Calculated properties

Crystal & Space group & Functional & Result \\
\hline
CuSn2Bi3 & P3m1 & r²SCAN+rVV10 & atomic volume 30 Å³/atom \\
orthorhombic TiGeO4 & No. 63 & r²SCAN & bulk modulus B_0 107 GPa \\
Ruddlesden-Popper Sr3Mo2O7 & I4/mmm & r²SCAN & modulus of rigidity 75 GPa; Young modulus 195 GPa \\
TiMoMnRu3Ga2 & Cmme & r²SCAN & modulus of rigidity 93 GPa; Young modulus 242 GPa \\
orthorhombic Tc2ThO6 & No. 62 & HSE & calculated E_g (direct) 2.63 eV \\
monoclinic AlGeSe & No. 10 & HSE & calculated E_g (direct) 1.37 eV; calculated electronic band gap E_g with SOC included 1.29 eV \\
triclinic Tc2MoZn2N6 & No. 1 & r²SCAN & atomic volume 10 Å³/atom \\
orthorhombic Li5AsO & No. 62 & r²SCAN+rVV10 & calculated band-gap energy 2.1 eV \\
monoclinic BaS3O9 & No. 5 & G0W0 from r²SCAN & min. E_g^dir (G0W0, r2SCAN start) 7.12 eV; difference between the direct and fundamental band gaps (G0W0 from r2SCAN) 0.04 eV \\
orthorhombic BiCu2O6P & No. 62 & r²SCAN+rVV10 & ρ 6.53 g/cm3; energy above the convex hull of competing phases 33 meV/atom; E_coh 4.72 eV atom⁻¹ \\
Ba2Mn3CuAs3Te & P4/nmm & HSE & calculated band-gap energy 0.9 eV \\
orthorhombic Cu2NaO3 & No. 65 & r²SCAN+U & atomic volume 12 Å³/atom \\
Pd4Ru5O12 & P2/m & r²SCAN & net spin moment 0.0 Bohr magnetons per atom \\
rhombohedral MoHgSe2 & No. 160 & r²SCAN+rVV10 & ρ 8.43 g/cm3; energy above the convex hull of competing phases 20 meV/atom; E_coh 3.58 eV atom⁻¹ \\
tetragonal TiMn2O6 & No. 136 & HSE & net spin moment 0.0 Bohr magnetons per atom \\
orthorhombic Re2Mo2H3 & No. 55 & r²SCAN & E_f 0.0 eV atom⁻¹ \\